{"compound": "BiLaOSe2", "space_group": "P4/nmm", "system": "interstitial hydrogen (H_i)", "method": "r²SCAN+rVV10, against HSE06's band edges", "formation energy of interstitial H⁺ with the Fermi level at the valence band maximum [eV]": -0.05}